Calculated properties

When the scission by HF(aq) with HCl(aq) of the Si–N bond in the Si(OH)3-NHSi(OH)3 cluster model of SiN_x (reactants plus 3 explicit H2O, preformed etchant complex conc. 1 M, associative mechanism) is calculated with ωB97M-V/C-PCM//B3LYP-D4 (remark: this method missed its lab check; ωB97M-V's Si-N barriers are far below those from measured etch rates), the effective activation Gibbs energy at 25 °C (maximum rise above the lowest preceding minimum, reactants included) is 6.8 kJ mol⁻¹ and the log10 of the Eyring rate constant per bond (s⁻¹) at 25 °C and 1 M preassociated etchant is 11.6.

We ran DLPNO-CCSD(T)/CBS//B3LYP-D4 plus ωB97M-V/SMD solvation on the aqueous cleavage of the Si-Si bond of SiH3-SiH3 (a cluster model of silicon) by F⁻ (no further explicit solvent waters, etchant at 1 M, associative pathway) (remark: this method missed its lab check; rough, as its top isn't a saddle; with so few waters the barrier may be far off) and found that its effective activation Gibbs energy at 25 °C (maximum rise above the lowest preceding minimum, reactants included) is 32.7 kJ mol⁻¹ and its log10 of the Eyring rate constant per bond (s⁻¹) at 25 °C and 1 M etchant is 7.1.

When the aqueous cleavage of the Si-Si bond of SiF3-SiH2PH2 (a cluster model of phosphorus-doped silicon) by HF (plus 3 explicit H2O, etchant conc. 1 M, proceeding associatively) is calculated with DLPNO-CCSD(T)/CBS//B3LYP-D4 plus ωB97M-V/SMD solvation (remark: this method missed its lab check), the effective activation Gibbs energy at 25 °C (maximum rise above the lowest preceding minimum, reactants included) is 119.8 kJ mol⁻¹ and the log10 of the Eyring rate constant per bond (s⁻¹) at 25 °C and 1 M etchant is -8.2.

When aqueous Sn–N bond cleavage by HF and H3O⁺ in the SnF3-NHSn(OH)3 cluster model of an oxidized tin nitride surface (pathway with the new ligand coordinating to the metal first, 3 additional explicit waters, preformed etchant complex at 1 mol/L) is calculated with r2SCAN-D4/SMD//B3LYP-D4 (remark: this method missed its lab check; the metal has fewer neighbors than in many solids, so may react far more easily than its film; the metal may hold too few waters; ωB97M-V's barriers on metals are below measured ones; forms with a further bridge, which can be much lower, were left out), the effective activation Gibbs energy at 25 °C (maximum rise above the lowest preceding minimum, reactants included) is 90.3 kJ mol⁻¹ and the log10 of the Eyring rate constant per bond (s⁻¹) at 25 °C and 1 M preassociated etchant is -3.0.